According to DFT-PBEsol, Th4Si3Te2 [P-3m1] has a formation energy from the elements of -0.94 eV per atom. According to r2SCAN+rVV10, LaAuSb₂ [P4/nmm] has a formation energy from the elements of -0.87 eV per atom. According to DFT-r2SCAN, alpha-dipotassium ditelluride has a formation energy from the elements of -1.02 eV per atom. According to r2SCAN+rVV10, B-V2O5 [C2/c] has a formation energy from the elements of -2.48 eV per atom. Experiment gives V2O5 (Pmmn) a formation enthalpy of -370.6 kcal/mol, or -2.296 eV/atom (298.15 K).